Q: What does r2SCAN give for triclinic Li3TaNb2Co3Al3 (No. 1)?
A: The energy per atom referenced to the Imm2-ordered phase with 100% unlike pairs is 168.0 meV per atom.